First-principles data

Calculations on a pair made of hafnium replacing aluminum and fluorine replacing oxygen in alpha-Al$_{2}$O$_{3}$ [No. 167] (charge +1, spin 1/2, about C1 symmetry, nucleus: Al with 5 O at 1.77 to 2.03 Å, 2.8 Å from the atom with the most spin) with r2SCAN on HSE06 geometries (remark: the sign means little, as η is near 1) yield an aluminum-27 nuclear quadrupole coupling eQV_zz/h of 5.93 MHz. Calculations on a pair made of zinc replacing aluminum and magnesium replacing aluminum in wurtzite AlN [No. 186] (charge -1, spin 1/2, about Cs symmetry, nucleus: Al with 4 N at 1.85 to 1.91 Å, 2.97 Å from the atom with the most spin) with PBEsol on HSE06 geometries yield an aluminum-27 nuclear quadrupole coupling eQV_zz/h of -4.06 MHz and a local spin population from Voronoi analysis of -0.002 electrons.